DFT results

Calculations on Ir<sub>2</sub>Ni<sub>2</sub>GeSi<sub>3</sub> (Pm, monoclinic) with MS2 yield a DOS within ~0.2 eV of E<sub>F</sub> of 0.222 states/eV per atom.

Calculations on ScBiFe2O6 (R3) (+1.5% biaxial strain in the (0001) plane) with PBEsol yield a DOS within ~0.2 eV of E<sub>F</sub> of 0.523 states/eV per atom, a spin polarisation near the Fermi level of -99.87 %, a largest single-site spin moment (m<sub>max</sub>) of 3.542 μ_B, an E<sub>strained</sub> − E<sub>unstrained</sub> of 4.299 meV atom⁻¹ and an average of the two in-plane principal stresses (tension taken as positive) of 4.359 GPa.

Calculations on NaY<sub>2</sub>ScS<sub>4</sub> (C2/m, monoclinic) with PBE (remark: doubtful: the average over energy may be far from the value at the Fermi level itself, and can even change the other way) yield a DOS within ~0.2 eV of E<sub>F</sub> of 0.354 states/eV per atom.

Calculations on 4H-copper (P6<sub>3</sub>/mmc, hexagonal) with r2SCAN yield a DOS within ~0.2 eV of E<sub>F</sub> of 0.299 states/eV per atom and a mean magnitude of the group velocity on the Fermi surface of 10.71 10⁵ m/s.

With rVV10, we obtain for WSnTe<sub>4</sub> (P3m1, trigonal) a DOS within ~0.2 eV of E<sub>F</sub> of 0.675 states/eV per atom.

With PBEsol, we obtain for GeCuPF (P4/mmm, tetragonal) a DOS within ~0.2 eV of E<sub>F</sub> of 0.157 states/eV per atom and a mean magnitude of the group velocity on the Fermi surface of 11.26 10⁵ m/s.

Calculations on SrCaRu<sub>2</sub>O<sub>6</sub> (I-42m, tetragonal) (at 12 GPa) with PBEsol yield a DOS within ~0.2 eV of E<sub>F</sub> of 0.661 states/eV per atom, a spin polarisation near the Fermi level of -13.53 % and a largest single-site spin moment (m<sub>max</sub>) of 0.849 μ_B.

With PBEsol, we obtain for Cu<sub>2</sub>NiSn (Pmmn, orthorhombic) (+1.5% biaxial strain in the (001) plane) a DOS within ~0.2 eV of E<sub>F</sub> of 0.429 states/eV per atom, an E<sub>strained</sub> − E<sub>unstrained</sub> of 3.881 meV atom⁻¹ and an average of the two in-plane principal stresses (tension taken as positive) of 3.018 GPa.

Calculations on GaAlNSb (R3m, rhombohedral) with LDA (remark: doubtful) yield a DOS within ~0.2 eV of E<sub>F</sub> of 0.248 states/eV per atom and a mean magnitude of the group velocity on the Fermi surface of 9.073 10⁵ m/s.

Calculations on LaEuAl<sub>8</sub> (Cmmm, orthorhombic) with r2SCAN+D3(BJ) yield a DOS within ~0.2 eV of E<sub>F</sub> of 0.468 states/eV per atom, a spin polarisation near the Fermi level of 16.98 % and a largest single-site spin moment (m<sub>max</sub>) of 6.513 μ_B.

With LDA, we obtain for HfTa2C3 (P-3m1) (-1% uniaxial strain along [1-100]) a DOS within ~0.2 eV of E<sub>F</sub> of 0.278 states/eV per atom.

With r2SCAN, we obtain for ZrIrSi<sub>2</sub> (Pmn2<sub>1</sub>, orthorhombic) (on the lattice of TiIrSi2) a DOS within ~0.2 eV of E<sub>F</sub> of 0.398 states/eV per atom.

Calculations on bismuth titanium aluminum oxide (Bi₂TiAlO₆) (Fm-3m, no. 225) (external pressure of 9 GPa) with PBE (remark: doubtful) yield a DOS within ~0.2 eV of E<sub>F</sub> of 0.343 states/eV per atom.

Calculations on RhAl (P3m1) with PBEsol yield a DOS within ~0.2 eV of E<sub>F</sub> of 0.697 states/eV per atom and a mean magnitude of the group velocity on the Fermi surface of 4.704 10⁵ m/s.

With r2SCAN, we obtain for metallic silver (I4/mmm, tetragonal) a DOS within ~0.2 eV of E<sub>F</sub> of 0.263 states/eV per atom and a mean magnitude of the group velocity on the Fermi surface of 14.71 10⁵ m/s.

With LDA, we obtain for dititanium nitride (P-3m1, trigonal) (on the lattice of Ti2O) a DOS within ~0.2 eV of E<sub>F</sub> of 1.046 states/eV per atom and a mean magnitude of the group velocity on the Fermi surface of 2.183 10⁵ m/s.

With PBEsol, we obtain for SnGe (Imm2, orthorhombic) (+2.4% biaxial strain in the (100) plane) a DOS within ~0.2 eV of E<sub>F</sub> of 0.122 states/eV per atom, an E<sub>strained</sub> − E<sub>unstrained</sub> of 8.246 meV atom⁻¹ and an average of the two in-plane principal stresses (tension taken as positive) of 1.983 GPa.

With LDA, we obtain for AuIn<sub>2</sub> (Fm-3m, cubic) (-0.5% biaxial strain in the (001) plane) a DOS within ~0.2 eV of E<sub>F</sub> of 0.345 states/eV per atom and a mean magnitude of the group velocity on the Fermi surface of 11.29 10⁵ m/s.

Calculations on InSbNAs (P3m1) with PBE (remark: doubtful) yield a DOS within ~0.2 eV of E<sub>F</sub> of 0.056 states/eV per atom.

With WC, we obtain for PbTi<sub>2</sub>ZrO<sub>6</sub> (P4/mmm, tetragonal) a DOS within ~0.2 eV of E<sub>F</sub> of 0.319 states/eV per atom.

Calculations on CoCu (P-6m2, hexagonal) (+2% uniaxial strain along [11-20]) with WC yield a DOS within ~0.2 eV of E<sub>F</sub> of 1.037 states/eV per atom, a mean magnitude of the group velocity on the Fermi surface of 3.066 10⁵ m/s, a spin polarisation near the Fermi level of -65.59 % and a largest single-site spin moment (m<sub>max</sub>) of 1.579 μ_B.

With PBE, we obtain for Mn<sub>3</sub>Co<sub>3</sub>Pt<sub>2</sub> (P-4m2, tetragonal) (+0.5% uniaxial strain along [001]) a DOS within ~0.2 eV of E<sub>F</sub> of 1.470 states/eV per atom, a spin polarisation near the Fermi level of -7.52 %, a largest single-site spin moment (m<sub>max</sub>) of 3.261 μ_B, an E<sub>strained</sub> − E<sub>unstrained</sub> of 0.127 meV atom⁻¹ and a longitudinal stress in uniaxial tension (+) or compression (−) of 0.554 GPa.

With PBE, we obtain for TiTaRuCu (F-43m, cubic) (-1.6% biaxial strain in the (001) plane) a DOS within ~0.2 eV of E<sub>F</sub> of 0.812 states/eV per atom, a mean magnitude of the group velocity on the Fermi surface of 2.549 10⁵ m/s, an E<sub>strained</sub> − E<sub>unstrained</sub> of 0.970 meV atom⁻¹ and an average of the two in-plane principal stresses (tension taken as positive) of -0.441 GPa.

Calculations on Ni₄InGaAl₂ (Pmmm, orthorhombic) with PBE yield a DOS within ~0.2 eV of E<sub>F</sub> of 0.432 states/eV per atom.